Computed values

cubic Na6CaBr8 (sodium calcium bromide) (Fm-3m, #225)
functional: hybrid DFT (HSE06)
magnetic moment per atom: 0.00 μ_B/atom

orthorhombic HgCd2S3 (mercury cadmium sulfide) (Fdd2, #43)
functional: r2SCANh
magnetic moment per atom: 0.00 μ_B/atom

tetragonal Bi2CoFeO6 (bismuth cobalt iron oxide) (P4mm, #99)
functional: DFT (r2SCAN)
magnetic moment per atom: 0.00 μ_B/atom

orthorhombic Ti6InBi intermetallic (Amm2, #38)
functional: DFT-PBEsol
magnetic moment per atom: 0.00 μ_B/atom

monoclinic Sc5Se5S (C2/m, #12)
functional: DFT (r2SCAN)
magnetic moment per atom: 0.00 μ_B/atom

monoclinic Ca2Hf3O8 (calcium hafnium oxide) (C2/m, #12)
functional: r2SCAN0
magnetic moment per atom: 0.00 μ_B/atom

NaCa2OsO6 (P21)
functional: DFT (r2SCAN)
magnetic moment per atom: 0.10 μ_B/atom

orthorhombic RbAs (rubidium arsenide) (P2_12_12_1, #19)
functional: DFT (r2SCAN)
magnetic moment per atom: 0.00 μ_B/atom

orthorhombic Ni4SiB (Pnma, #62)
functional: DFT (r2SCAN)
magnetic moment per atom: 0.00 μ_B/atom

orthorhombic BiPtTe (bismuth platinum telluride) (Pmn2_1, #31)
functional: r2SCAN+rVV10
magnetic moment per atom: 0.00 μ_B/atom

orthorhombic CuFeO3 (copper iron oxide) (Pnma, #62)
functional: r2SCAN+U
magnetic moment per atom: 0.00 μ_B/atom

rhombohedral ordered Cd0.8Zn0.2Te (R3m, #160)
functional: HSE06+D3
magnetic moment per atom: 0.00 μ_B/atom

rhombohedral ordered Hf0.75Ti0.25N (R-3m, #166)
functional: DFT (r2SCAN)
magnetic moment per atom: 0.00 μ_B/atom

orthorhombic CoHf6N4 (cobalt hafnium nitride) (Cmcm, #63)
functional: r2SCAN+rVV10
magnetic moment per atom: 0.00 μ_B/atom

Pt3Cu4Zn (Pmmm)
functional: DFT (r2SCAN)
magnetic moment per atom: 0.00 μ_B/atom

rhombohedral ScRbPo2 (R-3m, #166)
functional: hybrid DFT (HSE06)
magnetic moment per atom: 0.00 μ_B/atom

orthorhombic Ba2Au3Zn intermetallic (Imm2, #44)
functional: r2SCAN+rVV10
magnetic moment per atom: 0.00 μ_B/atom

MgHg4Te5 (I-4)
functional: hybrid DFT (HSE06)
magnetic moment per atom: 0.00 μ_B/atom

orthorhombic AgMgInSe3 (silver magnesium indium selenide) (C222_1, #20)
functional: DFT (r2SCAN)
magnetic moment per atom: 0.00 μ_B/atom

tetragonal Zr12AgAl3 intermetallic (P4/mmm, #123)
functional: DFT (r2SCAN)
magnetic moment per atom: 0.00 μ_B/atom

3R-silver ferrite
functional: r2SCAN+U+rVV10
magnetic moment per atom: 0.00 μ_B/atom

MnZrO3 (R3c)
functional: r2SCANh
magnetic moment per atom: 0.00 μ_B/atom

orthorhombic zirconium germanate (Cmmm, #65)
functional: DFT (r2SCAN)
magnetic moment per atom: 0.00 μ_B/atom

Na3LiWO5 (P-1)
functional: DFT (r2SCAN)
magnetic moment per atom: 0.00 μ_B/atom

La2SbO (P4/nmm)
functional: DFT (r2SCAN)
magnetic moment per atom: 0.00 μ_B/atom

orthorhombic IrCuAl2 intermetallic (Cmme, #67)
functional: DFT (r2SCAN)
magnetic moment per atom: 0.00 μ_B/atom

hexagonal YNiZn intermetallic (P-62m, #189)
functional: DFT (r2SCAN)
magnetic moment per atom: 0.00 μ_B/atom

tetragonal Mn3GeC (I4/mcm, #140)
functional: DFT (r2SCAN)
magnetic moment per atom: 0.21 μ_B/atom

tetragonal Sr2HfO4 (strontium hafnium oxide) (P4_2/ncm, #138)
functional: DFT (r2SCAN)
magnetic moment per atom: 0.00 μ_B/atom

tetragonal Cu3SbTe4 (I-42m, #121)
functional: r2SCAN+rVV10
magnetic moment per atom: 0.00 μ_B/atom

tetragonal In2TeSe2 (I4_1md, #109)
functional: r2SCAN+rVV10
magnetic moment per atom: 0.00 μ_B/atom

hexagonal lithium niobite (P6_3/mmc, #194)
functional: DFT (r2SCAN)
magnetic moment per atom: 0.00 μ_B/atom